DFT results

Crystal, Space group, System, Method, DOS within ~0.2 eV of EF [states/eV per atom]
Nb2Te3(0 1 0) surface, P21/m, 3.6 Å film, PBEsol, 0.930
Cu5Ru(1 0 0) surface, C2/m, 7.7 Å film, r2SCAN+SOC, 0.530